DFT results

rhombohedral Sb₂Te₃, Te-site Se (SeTe), Wyckoff 3a site, 6-fold coordinated by Sb, mean neighbour distance 3.17 Å
functional: r²SCAN+rVV10
Bader charge on Se for defect charge state q = 0: -0.74 e